Calculations on ordered GaSb0.5As0.5 in Pmn2_1 (start: r²SCAN, carriers: holes) with G0W0@r2SCAN yield a hole mass by G0W0, in the lightest direction of 0.08 mₑ, a hole mass by G0W0, in the heaviest direction of 0.58 mₑ, an assured density-of-states mass of the holes by G0W0 of 0.21 mₑ, a complexity factor of the holes by G0W0 of 1.2 and an assured complexity factor of the holes by G0W0 of 1.2.
With G0W0@r2SCAN, we obtain for beta-Mg3As2 in P-3m1 (start: r²SCAN, carriers: holes) a hole mass by G0W0, in the lightest direction of 0.13 mₑ, a hole mass by G0W0, in the heaviest direction of 1.32 mₑ, a density-of-states mass of the holes by G0W0 of 0.56 mₑ, an assured density-of-states mass of the holes by G0W0 of 0.56 mₑ, a complexity factor of the holes by G0W0 of 2.3 and an assured complexity factor of the holes by G0W0 of 2.3.
Calculations on ordered BaIn2As0.25P1.75 in P3m1 (start: r²SCAN, carriers: holes) with G0W0@r2SCAN yield a hole mass by G0W0, in the lightest direction of 0.08 mₑ, a hole mass by G0W0, in the heaviest direction of 0.48 mₑ, an assured density-of-states mass of the holes by G0W0 of 0.25 mₑ, a complexity factor of the holes by G0W0 of 1.6 and an assured complexity factor of the holes by G0W0 of 1.6.
With G0W0@r2SCAN, we obtain for chalcopyrite ZnGeAs2 in I-42d (start: r²SCAN, carriers: holes) a hole mass by G0W0, in the lightest direction of 0.28 mₑ, a hole mass by G0W0, in the heaviest direction of 0.37 mₑ, an assured density-of-states mass of the holes by G0W0 of 0.33 mₑ, a complexity factor of the holes by G0W0 of 1.0 and an assured complexity factor of the holes by G0W0 of 1.0.
With G0W0@r2SCAN, we obtain for Ga7AlSb4As4 in P-42m (start: r²SCAN, carriers: holes) a hole mass by G0W0, in the lightest direction of 0.20 mₑ, a hole mass by G0W0, in the heaviest direction of 0.43 mₑ, an assured density-of-states mass of the holes by G0W0 of 0.22 mₑ, a complexity factor of the holes by G0W0 of 0.9 and an assured complexity factor of the holes by G0W0 of 0.9.
With G0W0@r2SCAN, we obtain for SiC in Pbca (start: r²SCAN, carriers: holes) a hole mass by G0W0, in the lightest direction of 0.35 mₑ, a hole mass by G0W0, in the heaviest direction of 1.99 mₑ, an assured density-of-states mass of the holes by G0W0 of 1.00 mₑ, a complexity factor of the holes by G0W0 of 1.5 and an assured complexity factor of the holes by G0W0 of 1.5.
With G0W0@r2SCAN, we obtain for chalcopyrite ZnSiSb2 (start: r²SCAN, carriers: holes) a hole mass by G0W0, in the lightest direction of 0.25 mₑ, a hole mass by G0W0, in the heaviest direction of 0.31 mₑ, an assured density-of-states mass of the holes by G0W0 of 0.29 mₑ, a complexity factor of the holes by G0W0 of 1.0 and an assured complexity factor of the holes by G0W0 of 1.0.
With G0W0@r2SCAN, we obtain for Bi2Mg6Al3SbTe6 in P31m (start: r²SCAN, carriers: holes) a hole mass by G0W0, in the lightest direction of 0.14 mₑ, an assured density-of-states mass of the holes by G0W0 of 0.54 mₑ, a complexity factor of the holes by G0W0 of 4.0 and an assured complexity factor of the holes by G0W0 of 4.0.
Calculations on Sc2SnS4 in Fd-3m (start: r²SCAN, carriers: holes) with G0W0@r2SCAN yield a hole mass by G0W0, in the lightest direction of 0.79 mₑ, a hole mass by G0W0, in the heaviest direction of 0.79 mₑ, an assured density-of-states mass of the holes by G0W0 of 4.92 mₑ, a complexity factor of the holes by G0W0 of 15.4 and an assured complexity factor of the holes by G0W0 of 15.4.
With G0W0@r2SCAN, we obtain for Ga4Al2Sb5As in P3m1 (start: r²SCAN, carriers: holes) a hole mass by G0W0, in the lightest direction of 0.15 mₑ, a hole mass by G0W0, in the heaviest direction of 5.77 mₑ, an assured density-of-states mass of the holes by G0W0 of 0.29 mₑ, a complexity factor of the holes by G0W0 of 1.5 and an assured complexity factor of the holes by G0W0 of 1.5.
Calculations on Ca2Sb2O7 in Imma (start: r²SCAN, carriers: holes) with G0W0@r2SCAN yield a hole mass by G0W0, in the lightest direction of 1.72 mₑ, a hole mass by G0W0, in the heaviest direction of 9.04 mₑ, an assured density-of-states mass of the holes by G0W0 of 3.72 mₑ, a complexity factor of the holes by G0W0 of 2.3 and an assured complexity factor of the holes by G0W0 of 2.3.